First-principles data

* Au4Al5Ga3 (P-42m): r2SCAN+SOC (remark: doubtful: it includes the strain energy of another functional's geometry) E_form -0.41 eV/atom